{"formula": "ordered Mg0.2Cd0.4Hg0.4O", "sg": "P1", "xc": "r²SCAN", "mean bond length at the Hg site for 4-fold coordination [angstrom]": 2.268}
{"formula": "Hg2WO4", "sg": "C2/c", "xc": "r²SCAN", "mean bond length at the Hg site for 4-fold coordination [angstrom]": 2.469}